Calculated properties

Crystal; Case; Method; Remark; Result
an O vacancy near the interface of amorphous SiO2 on β-Ga2O3(-201); 1.0 Å into the β-Ga2O3 from interface 1; r2SCAN meta-GGA; "one site in one model; shallow levels aren't counted"; thermodynamically stable charge state with Fermi level at the valence band edge of β-Ga2O3 2 e
an O vacancy with added H near the interface of amorphous Al2O3 on β-Ga2O3(-201); 6.0 Å into the β-Ga2O3 from interface 1; HSE06 hybrid DFT; "one site in one model; shallow levels aren't counted; the passivant doesn't stay bonded at the defect; its depth differs with its charge"; "thermodynamically stable charge state with Fermi level at the valence band edge of β-Ga2O3 3 e; lowest-formation-energy charge state, EF at CBM of β-Ga2O3 1 e"